First-principles data

[PBEsol on HSE06 geometries] diamond cubic Si (Fd-3m), interstitial Rh, charge 0, spin 1/2, about C2v symmetry, nucleus: Rh with 10 Si at 2.41 to 2.89 Å, part of the defect and with the most spin (remark: transition-metal guests' couplings missed their lab check; not a gapped ground state in this method; sensitive to the k-mesh; the orbital term is left out, and may be large): isotropic ¹⁰³Rh hyperfine coupling a = 11.3 MHz, axial ¹⁰³Rh hyperfine coupling b (A∥ = a + 2b) = 6.06 MHz